Simulation summary

Compound & Symmetry & System & Method & Result \\
\hline
CGa2 & C2, monoclinic & - & r2SCAN+rVV10 & cell volume per atom 15 Å³/atom \\
Ca3S5Zn2 & P3m1, trigonal & (10-13) slab & DFT (r2SCAN) & surface energy 0.6 J m⁻² \\